Simulation summary

a-InGaZnO₄ (6.9 OH/nm²), band of the torsion of OH bonded to Sn (one mode per cell) at the reacting site after the step O-SnMe3* + H2O → O-SnMe2(OH)* + CH4 (earlier: SnMe4 binds at O-H and loses Me as CH4), 1.2 nm² per periodic cell by r2SCAN+rVV10 (remark: not checked against measurements; one small patch, and a learned potential made the glass; the product may have lower forms; less sure, as it couples to atoms that were held) → out-of-plane IR intensity per cell 29 km/mol
transition state of the gas-phase reaction MoCp2 + Si(OH)(NH2)3 → MoH(OSi(NH2)3)Cp2, triplet path; second reactant: a molecular model of a silanol on nitride; surface modeled: silicon nitride by ωB97X-D3(BJ) → breaking H–O bond length 1.62 Å, Mayer bond order of the breaking H–O bond 0.10, interatomic distance R(Mo-H) of the incipient bond 1.67 Å, BO_Mayer(Mo–H) of the forming bond 0.69, interatomic distance R(Mo-O) of the incipient bond 2.75 Å, BO_Mayer(Mo–O) of the forming bond 0.26
clean (1̄11)-oriented monoclinic ZrO₂ surface, surface Zr atom (bonded to 5 O, and to Cl of the adsorbate; 0.8 Å below the adsorbate-free surface's top heavy atom) beside the adsorbed product of the step TiCl3* → TiCl2* + Cl* (earlier: TiCl4 dissociates at its bond to Cl), surface concentration Γ = 0.75 nm⁻² by r2SCAN+rVV10 (remark: the product may have lower forms) → minimum Zr–O bond length 1.92 Å, longest Zr–O bond 2.31 Å, interatomic distance of the Zr-Cl bond (substrate to adsorbate) 3.01 Å
Al impurity at the coincidence-matched Rh(111)/bilayer-graphene heterointerface, 0.81 nm² per solute atom, 13:16 coincidence of surface unit cells, 13.9° in-plane rotation, strain in graphene of -1.6% and -1.6% by r2SCAN+rVV10 (remark: not checked against measurements; an idealized interface, with no sites tried inside the graphene) → min E_seg vs. substitutional solute in bulk Rh (E_seg < 0: segregation favored) -0.33 eV
a Ti vacancy in a stack of monoclinic HfO2(010) between TiN(001) electrodes with 7.5 more O per nm², 4.4 Å inside the electrode from interface 1, at a site bonded to 6 N, 9.4×10¹³ per cm² by PBEsol (remark: one site in one model; not checked against measurements) → formation enthalpy at the electrode's Fermi level, hcp titanium reference 4.33 eV
a-In-Zn-O (cation ratio In:Zn = 1:3), O atom (bonded to 3 Zn; to 4 Zn without the defect; 3.19 Å from the defect) at an O vacancy holding two H (charge 0; as two H on metals; the missing O was bonded to 4 Zn; nearest metals Zn at 1.7 Å, Zn at 2.0 Å, Zn at 2.5 Å, Zn at 3.1 Å and Zn at 3.4 Å) by LAK on r2SCAN geometries (remark: such values missed their lab check; a learned potential made the glass; includes a lasting rearrangement of the glass) → ¹⁷O quadrupolar coupling constant C_Q 4.64 MHz
α-quartz SiO2 (space group P3221), Mg on Si's site next to a vacancy of O, net spin 1 μB at charge +1 and 0 μB at charge 0 by DD-r2SCAN → (+/0) charge transition level above the VBM 3.15 eV, (+/0) charge transition level below the CBM 7.43 eV
MoO2Cl2 adsorbed on bare Ag(111), coverage 0.87 per nm², intact by rev-vdW-DF2 → shortest bond length between an Mo atom of the adsorbate and an Ag atom of the surface 2.98 Å
ordered Hf₀.₅Zr₀.₅O₂ (space group Pc, no. 7), Ta-F pair (Ta_{Hf}–F_{O}), polar orthorhombic phase, Hf and Zr in alternate (001) planes, charge -1, spin 1/2, on the O site with 2 Hf and 2 Zr at a mean 2.19 Å, about C1 symmetry, nucleus: Zr with 7 O at 2.04 to 2.31 Å, 3.17 Å from the atom with the most spin by DD-PBE0 on HSE06 geometries (remark: not checked against measurements; this charge is never the stable one) → C_Q(⁹¹Zr) -25.7 MHz
MgCl₂ (101̄4), reaction Mg* + 2 Cl* + 2 PF3(g) → Mg vacancy + MgCl2(PF3)2(g) at a top Mg atom (originally bonded to 5 Cl), 1.56 nm² slab cell by HSE06-D3(BJ)//r2SCAN+rVV10 (remark: not checked against measurements) → net reaction energy per atom removed 2.78 eV
the aqueous equilibrium [Au(C3H4N2)(OH)] + C3H3N2⁻ ⇌ [Au(C3H3N2)2]⁻ + H2O, ligand, in any protonation state: imidazole by PBE0-D3(BJ)/SMD//B3LYP-D4 with 12 explicit outer waters (remark: the same calculation in ωB97M-V/SMD missed its lab check; the method's mean absolute error on like measurements is 3.3 log units) → log stability constant (log₁₀ K) at 25 °C 10.6
Ru diffusion along the coincidence interface of Cu(111) with Ti-terminated TiN(111), matched at 4:3 surface cells, rotated by 30°, TiN strained by -2.4% and -2.4% by PBEsol (remark: the same calculation in r2SCAN missed its lab check; an idealized interface) → substitutional Ru energy relative to the most stable Ru site there 0.00 eV, energy difference between the substitutional Ru–vacancy pair on Cu sites and the most stable state of Ru there 1.04 eV
strontium-doped Hf₀.₅Zr₀.₅O₂ in the polar Pca2_1 phase, Sr on 3.12% of cation sites with compensating V_O on 1.56% of O sites, (111) film with ε_xx = ε_yy = +2% in the film plane, one Zr₁₆Hf₁₅SrO₆₃ SQS supercell, homogeneous reversal via space group Pbcm, O atoms traversing the cation planes by r2SCAN+rVV10 → V/N_cation at the transition state 33.98 Å3, calculated bandgap energy (at the transition state) 3.9 eV
zb-AlN:In,Gd with In on 4.17% and Gd on 4.17% of cation sites, zero external stress, random alloy modelled by one Al₄₄In₂Gd₂N₄₈ SQS by LDA (remark: not checked against measurements) → energy relative to the wurtzite phase 44.6 meV per formula unit
OH-terminated α-Al₂O₃(0001) with 15.3 bridging OH nm⁻², band of the bend of CH bonded to two C (the 6th highest in wavenumber of 9 such; one mode per cell) at the reacting site after the step O-H* + SiPh(OMe)3 → O-SiPh(OMe)2* + MeOH, 1.4 nm² per periodic cell by rev-vdW-DF2 (remark: not checked against measurements; the product may have lower forms) → out-of-plane IR intensity per cell 0.4 km/mol
reaction Ni(acac)2(g) + 2 BH3(g) → Ni(s) + 2 BH2OC(CH3)(CHC(CH3)(O))(g) + H2(g), acac: acetylacetonate by ωB97M(2) with measured sublimation enthalpies (remark: the same calculation in ωB97M-V missed its lab check) → enthalpy of reaction at 298 K -3.38 eV
zb-Al₀.₆₇Sc₀.₃₃N:Mg,Si with Mg on 4.17% and Si on 4.17% of cation sites, zero external stress, random alloy modelled by one Al₂₈Sc₁₆Si₂Mg₂N₄₈ SQS by r2SCAN+rVV10 → effective coordination number of Al 4.0, average bond length of Al 1.910 Å, effective coordination number of Sc 4.0, average bond length of Sc 2.070 Å, effective coordination number of Mg 4.0, average bond length of Mg 2.063 Å
antimony-doped 2H-WSe₂ (P63/mmc) at a doping level of 6.7×10²⁰ atoms/cm³ (2.08% Se-site substitution), layered bulk, neutral dopants in a periodic supercell, undoped r2SCAN+rVV10 lattice parameters, without SOC by LAK on r2SCAN+rVV10 geometries (remark: not checked against measurements) → dopant-induced VB edge shift (host-core reference) 0.070 eV, fraction of spectral weight preserved at the valence band edge 96 %, Sb contribution to the valence band maximum 3.2 %, doping-induced conduction band edge shift (aligned at the host cores) 0.020 eV, CBM spectral weight 98 %, Sb share of the CB edge 0.5 %
Sb_2/1T-PtSe₂ (monolayer), adsorption only, no surface reaction by HSE06+D3(BJ)//r2SCAN+rVV10 (remark: the same calculation in r2SCAN+rVV10 missed its lab check) → E_upright/heaped − E_flat 0.36 eV
nitrogen on the oxygen site near the Al₂O₃/Al₀.₂₅Ga₀.₇₅N(0001) interface, Ga-face (0001) Al₀.₂₅Ga₀.₇₅N/a-Al₂O₃ interface 1, site 4.7 Å into the Al₂O₃, bonded to 3 Al by HSE06 (remark: one site in one model) → net magnetic moment (spin only) in charge state +3 0.00 Bohr magnetons, shortest interatomic distance from the N atom to a bonded neighbour, O, charge state +3 1.212 Å, atomic charge of N in the intrinsic atomic orbital basis, charge state +3 -0.11 e
carbon (space group Fd3̄m, no. 227), C interstitial (Cᵢ), total spin moment of 1 μB in the -1 charge state and 0 μB in the -2 charge state, with a metastable structure in the -2 charge state by HSE06 (remark: one charge would lose its carrier to a band; such values missed their lab check) → Franck–Condon relaxation energy in charge state -1 after a vertical transition from charge state -2 0.07 eV, Huang–Rhys factor on the q = -1 potential energy surface, starting from the q = -2 structure 0.91, effective phonon frequency ħΩ for charge state -1 in the -1/-2 configuration coordinate diagram 74 meV, Franck–Condon relaxation energy in charge state -2 after a vertical transition from charge state -1 0.13 eV, Huang–Rhys factor on the q = -2 potential energy surface, starting from the q = -1 structure 1.7, effective phonon frequency ħΩ for charge state -2 in the -1/-2 configuration coordinate diagram 76 meV
a-Ga-Zn-O (cation ratio Ga:Zn = 1:5), O atom (neighbours Zn at 1.92 Å (which has 4 O), Zn at 1.96 Å (4 O), Zn at 2.04 Å (5 O), Zn at 2.07 Å (4 O)), sample 3, generated by quenching, no defect introduced by r2SCAN (remark: not checked against measurements; a learned potential made the glass) → initial-state chemical shift of the O 1s binding energy from its mean in the defect-free film -0.01 eV
SiCl4 adsorbed on Ni-terminated δ-Ni2Si(100) (axes b < a < c) precovered with 3.8 SiCl per nm², 1.05 nm² cell by optB88-vdW//rev-vdW-DF2 (remark: the same calculation in rev-vdW-DF2 missed its lab check on clean surfaces) → adsorption energy E_ads (negative = bound) -1.05 eV, change in adsorption energy relative to the clean surface (positive = weaker binding) -0.06 eV
B3 (zinc blende) ZnO containing 8.33 at.% substitutional Na (cation-site basis) and 4.17% compensating V_O (O-site basis), zero external stress, random alloy modelled by one Zn₄₄Na₄O₄₆ SQS by PBEsol (remark: the same calculation in HSE06 missed its lab check) → calculated bandgap energy (counting any defect levels) 0.6 eV
conversion of the ring species cyclo[CH₂CH₂CH₂CH₂CH₂CH₂]* to cyclo[CH₂CH₂CH₂CH₂CH₂CH]* with release of H* onto Al/Ru-terminated RuAl(110) by harmonic transition-state theory on RPBE//rev-vdW-DF2 → log10 of the reverse rate constant in s⁻¹ at 300 °C, per site at unit coverages 9.6, base-10 logarithm of the reactive sticking coefficient at 300 °C -11.9
wurtzite zinc(II) oxide, vacancy-Ga pair (V_{Zn}–Ga_{Zn}), spin-polarized, total moment 1 μB at charge state 0 and 0 μB at charge state -1 by HISS (remark: from an extrapolated curve; such barriers missed their lab check, and real ones can be far lower) → hole capture barrier E_b (classical, CCD, initial charge state q = -1) 0.06 eV
a-In-Zn-O (cation ratio In:Zn = 1:2), O atom (bonded to 2 In and 2 Zn; 3.58 Å from the defect) at interstitial H (charge -1; as H on metal; nearest metals Zn at 1.6 Å, In at 1.8 Å, Zn at 2.4 Å, Zn at 2.9 Å and Zn at 3.1 Å) by r2SCAN (remark: not checked against measurements; a learned potential made the glass; usually not the lowest form at this charge; without the cell's charged background, about 0.2 eV higher per unit of positive charge; with the core hole its sign may differ) → initial-state chemical shift of the O 1s binding energy from its mean in the defect-free film 0.04 eV, O 1s BE shift (initial state only, same atom, defective minus pristine) -0.08 eV
orthorhombic (Pca2_1) Hf₀.₅Zr₀.₅O₂(001) ferroelectric capacitor with Ti-terminated TiN(111) electrodes at zero bias, 8 cation planes thick, ordered alloy, at +1% biaxial strain, rock-salt TiN strained to fit the film, abrupt single-domain model, polarization counted from cubic fluorite, at the interface that the polarization points toward by r2SCAN+rVV10 (remark: not checked against measurements; the film reconstructed here) → 2D density of O(film)···Ti(electrode) close contacts 19.8 per nm², minimum distance between O in the film and Ti in the electrode 1.98 Å, interatomic distance averaged over O(film)···Ti(electrode) contacts 2.15 Å, 2D density of Zr(film)···Ti(electrode) close contacts 13.6 per nm², minimum distance between Zr in the film and Ti in the electrode 2.86 Å, interatomic distance averaged over Zr(film)···Ti(electrode) contacts 3.33 Å
H-covered Ge(110) surface, apart from the reacting sites, reaction SbCl3(g) → SbCl2* + Cl* (dissociative adsorption) at two bonded surface atoms (bare Ge and bare Ge), in-plane supercell area 1.36 nm² by r2SCAN+rVV10 (remark: this method missed its lab check on barriers; no saddle was found; the barrier from the intact adsorbed state is unknown) → activation barrier from the start of the path 0.00 eV
amorphous In₂O₃, In atom (neighbours O at 2.04, 2.10, 2.10 and 2.32 Å; nearest metal In at 3.16 Å; 1.62 Å from the defect) at an O vacancy with one H 3.3 Å away (charge 0; as H on metal; the missing O was bonded to 3 In; the metals nearest to the vacant site are In at 1.6 Å, In at 2.1 Å, In at 2.4 Å, In at 3.1 Å and In at 3.8 Å) by r2SCAN (remark: not checked against measurements; a learned potential made the glass; this method's Ga and In couplings were 30 to 70% too small in two measured radicals; the isotropic part lacks core polarization; this form is never the stable one in HSE06) → ¹¹⁵In hyperfine tensor average (A_xx + A_yy + A_zz)/3 1273 MHz, A_min(¹¹⁵In) (hyperfine principal value of smallest magnitude) 1222 MHz, principal ¹¹⁵In hyperfine coupling constant of intermediate magnitude 1228 MHz, principal value of A(¹¹⁵In) with the largest magnitude 1368 MHz
the reaction SiH4* + Cl* → SiH3* + HCl* on Si-terminated NbSi2(10-12) precovered with 9.1 Cl per nm², 1.53 nm² cell by r2SCAN+rVV10//rev-vdW-DF2 (remark: the same calculation in rev-vdW-DF2 missed its lab check on clean surfaces' barriers; the layer has a lower arrangement that the search missed; the barrier may be too high, as the path starts above the reactants' lowest state; the surface itself rearranges; the layer rearranges into a higher form than its reference, and a lower one may exist; the search may have missed a lower arrangement of the layer; may include a further rebuilding of the surface; it binds differently on the clean surface; the clean surface's value is doubtful) → E_TS(covered) − E_TS(clean), both relative to the gas phase 2.69 eV
Si dangling bond (backed by three O) with added Br near the interface of SiO2 on Si0.75Ge0.25(001) strained to Si, 3.6 Å into the a-SiO₂ from interface 2 by HSE06 (remark: one site in one model) → net magnetic moment (spin only) in charge state 0 0.00 Bohr magnetons, shortest interatomic distance from the Br atom to a bonded neighbour, Si, charge state 0 2.195 Å, atomic charge of Br in the intrinsic atomic orbital basis, charge state 0 -0.25 e